| crystal | system | method | remark | quadrupole coupling C_Q of ⁶⁷Zn [MHz] |
|---|---|---|---|---|
| low-density non-crystalline InGaZnO4 (mass density 4.75 g/cm³) | Zn atom (bonded to 4 O; 3.42 Å from the defect) at an O vacancy (charge 0; the missing O was bonded to 3 In and 1 Ga; nearest metals In at 1.6 Å, In at 2.2 Å, In at 2.5 Å, Ga at 2.6 Å and Zn at 3.4 Å) | LAK on r2SCAN geometries | such values missed their lab check; a learned potential made the glass; the sign means little, as η is near 1 | 15.2 |